Simulation summary

formula, symmetry, system, method, remark, result
diamond-cubic Ge, Fd-3m, "P on Ge's site next to P on Ge's site, net spin 0 μB at charge +2 and 1 μB at charge +1", HISS, the pair isn't bound at some charges; such values missed their lab check, "lattice relaxation energy in charge state +2, starting from the relaxed structure of charge state +1 0.55 eV; Huang–Rhys factor for lattice relaxation after the charge-state change +1 → +2, evaluated in charge state +2 23; effective vibrational quantum ħΩ at charge +2 along the generalized coordinate Q between charge states +2 and +1 24 meV; effective vibrational quantum ħΩ at charge +1 along the generalized coordinate Q between charge states +2 and +1 17 meV"
gaseous SiH2(nPr), -, name: dihydrido(propyl)silicon, binary-encounter-Bethe (BEB) theory on G0W0 levels//ωB97X-D3(BJ), this method missed its lab check, maximum total EI cross section 13.4 Å²
amorphous oxide with a metal composition of In:Ga:Zn = 2:1:3, -, "Zn atom (bonded to 4 O; 3.21 Å from the defect) at an O vacancy (charge 0; the missing O was bonded to 3 In and 1 Zn; nearest metals In at 2.2 Å, In at 2.3 Å, Zn at 2.4 Å, Zn at 3.2 Å and Zn at 3.2 Å)", r2SCAN, not checked against measurements; a learned potential made the glass; it may ionize in a larger cell; includes a lasting rearrangement of the glass; with the core hole its sign may differ, "Zn 1s binding energy shift in the initial-state approximation, relative to the Zn mean in the pristine film -0.20 eV; change in the atom's initial-state Zn 1s binding energy on introducing the defect 0.00 eV"
As-on-In defect near the interface of HfO2 on an In-terminated InAs(001) substrate, -, "0.1 Å into the amorphous HfO2 from interface 2, the lower cation-terminated (001) face of InAs against HfO2, at a site bonded to 2 As + 3 O, Fermi level at the VBM of InAs, against grey As and tetragonal In", HSE06, one site in one model; includes a wider rearrangement of the stack; a hybrid's energy for a metal is a doubtful reference; not checked against measurements, formation energy (q = 0) 0.58 eV
an interstitial N2 molecule in amorphous In-Ga oxide (In:Ga = 1:1), -, "at a site beside a void where it rests at charge 0 as an N2 molecule, with N bonded to no metal, and N bonded to no metal, Fermi level at the conduction band minimum, against N2 gas", DD-PBE0, a learned potential made the glass; not checked against measurements; without dispersion; one site in one model; includes a lasting rearrangement of the glass, "defect formation energy, q = 0 1.27 eV"
"one Se atom on a free-standing h-BN sheet, one layer thick, with a 21.8° tilt boundary of pentagonal and heptagonal rings containing N–N bonds", -, "inequivalent top and bottom sides of the relaxed defect, top assigned to one of them by convention", transition-state theory on rev-vdW-DF2 on r2SCAN+rVV10 geometries, "not checked against measurements; bonds of the sheet break open; the atom probably desorbs more easily than it passes; rough, by a factor of ten or more; no tunnelling", "log10 of the penetration rate constant in s⁻¹ from the landing site when arriving from above, 25 °C -52.4; log10 of the penetration rate constant in s⁻¹ from the landing site when arriving from above, 400 °C -16.3"
"OH-terminated SiO2(101) (α-cristobalite, single silanols, 4.9 OH nm⁻²)", -, "etch step (*O)3SiF + Cl2(g) → (*O)2SiClF + *OCl (Cl2 breaking the Si-O back bond), periodic slab with a lateral area of 1.63 nm²", r2SCAN+rVV10, -, Si–Cl distance of the newly created bond at the product geometry 2.02 angstrom; O–Cl distance of the newly created bond at the product geometry 1.70 angstrom
F-terminated α-Al2O3(0001) (10.2 F/nm²), -, "reaction Al* + 3 F* + HCl(g) → Al vacancy + AlF2Cl(g) + HF(g) at a top Al atom (originally bonded to 3 F and 3 O), 1.37 nm² cell of a rebuilt version of the surface", r2SCAN+rVV10, "this method missed its lab check on which materials etch; the surface has many rebuilt forms, and lower ones may exist", ΔE_overall per atom removed 5.01 eV
the aqueous cleavage of the Si-O bond of SiF3-OHf(OH)3 (a cluster model of a silicate of Hf) by HF, -, "3 further explicit waters, etchant at 1 mol/L, associative path", r2SCAN-D4/SMD//B3LYP-D4, "this method missed its lab check; includes the metal's uptake of water; the metal may hold too few waters; forms with a further bridge, which can be much lower, were left out", "relative Gibbs energy of the pre-reactive complex (25 °C, separated reactants as zero) -55.4 kJ/mol; G(TS1) − G(separated reactants) for Si–F formation at 25 °C -45.0 kJ/mol; relative Gibbs energy of intermediate 1 (adduct, 25 °C, separated reactants = 0) -66.9 kJ/mol; ΔG(separated reactants → TS2) at 25 °C with 2 H transfers in TS2 -32.9 kJ/mol; ΔG(separated reactants → adduct Int2) at 25 °C -44.3 kJ/mol; ΔG(TS3, Si–O formation) vs. separated reactants at 25 °C -29.0 kJ/mol"
the reaction MoO2Br2* → MoOBr2* + O* on Mo(321) precovered with 10.8 O per nm², -, 1.11 nm² cell, harmonic transition-state theory on r2SCAN+rVV10//rev-vdW-DF2, "the same calculation in rev-vdW-DF2 missed its lab check on clean surfaces' barriers; the layer rearranges into a higher form than its reference, and a lower one may exist; the barrier may be too high, as the path starts above the reactants' lowest state; the saddle has no imaginary mode on a rigid slab; the surface itself rearranges; may be too fast, as any rise to the separated fragments isn't counted", log10 of the rate constant of the forward reaction in s⁻¹ at 200 °C -0.3; log10 of the rate constant of the forward reaction in s⁻¹ at 300 °C 1.9; log10 of the rate constant of the forward reaction in s⁻¹ at 400 °C 3.5
"SiH3Cl* ⟶ SiH2Cl* + H* on a 5.1 nm⁻² F-precovered, Si-terminated PtSi(011) surface (b < a < c)", -, simulation cell of 1.58 nm² in the surface plane, RPBE//rev-vdW-DF2, "the reactant is unbound in this method, so this means little; the top lies below the separated reactants or products", barrier height from the adsorbed reactant to the transition state 0.65 eV
orthorhombic NiGe (001), Pnma, "MnP-type structure, axes b < a < c, 17.4 Å slab, cut between atomic planes 1.00 Å apart, with Ge outermost on both sides, reconstructed in a cell of 5.31 × 6.91 Å, for the Ni atom 0.81 Å below the outermost atom", r2SCAN, -, net Bader charge -0.18 e; d_min(Ni-Ge) 2.289 angstrom